DFT results

formula	space group	case	theory	adsorption energy of N by RPBE [eV]
Th4Si3Bi	R-3m	(01-18) surface	RPBE	-1.28